First-principles data

AsGa₃Se₂Te [Cm]
functional: r2SCAN+rVV10
root-mean-square displacement of gallium atoms along a at 298 K: 0.104 angstrom
rms vibrational amplitude of Ga in the b direction at 298 K: 0.106 angstrom
u_rms,∥c(Ga, 298 K): 0.104 angstrom
root-mean-square displacement of arsenic atoms along a at 298 K: 0.093 angstrom
rms vibrational amplitude of As in the b direction at 298 K: 0.096 angstrom
u_rms,∥c(As, 298 K): 0.093 angstrom

lanthanum gallium oxide (La₃Ga₅O₁₂) [Ia3̄d], at 300 K
functional: DFT-r2SCAN
median MFP of heat-carrying phonons: 210 nm
v_median of heat-carrying phonons: 3.3 km s⁻¹
median τ of heat-carrying phonons: 41 ps

intermetallic Sc₂TaCo₃ [Cmmm]
functional: r2SCAN + spin-orbit coupling
Sc orbital magnetic moment (spin quantization axis along c): -0.012 μB
Ta orbital magnetic moment (spin quantization axis along c): 0.032 μB
orbital moment μL of Sc for b-axis magnetisation: -0.012 μB
orbital moment μL of Ta for b-axis magnetisation: 0.008 μB

scandium platinum silicide (ScPt₂Si₂) [C2/m]
functional: DFT-r2SCAN
principal EFG component Vzz at the Pt site: -6.33 ×10²¹ V/m²
Pt quadrupolar asymmetry parameter ηQ: 0.66

MgCd3O4 [P-43m], Mg on Cd's site, in the growth that favours it most
functional: r2SCAN with HSE06 band edges
defect formation energy at the valence band maximum (q = +1): 0.12 eV
defect formation energy at the valence band maximum (q = 0): 0.20 eV

4H-SiC–a-Al₀.₈Y₀.₂O₁.₂₉N₀.₁₄ interface
functional: DFT-r2SCAN
remark: a learned potential made the glass
dielectric film density: 3.499 g/cc
gate dielectric optical permittivity ε_opt: 3.098

strontium platinum germanide (SrPt₄Ge₂) [P4₂/mnm]
functional: DFT-r2SCAN
principal EFG component Vzz at the Pt site: -7.27 ×10²¹ V/m²
Pt quadrupolar asymmetry parameter ηQ: 0.53

In₃O₄P [P6₃], point defect N_O, site 2b at 1/3 2/3 0.19, in the growth that favours it most
functional: r2SCAN with HSE06 band edges
defect formation energy with EF halfway between the VBM and CBM: 0.75 eV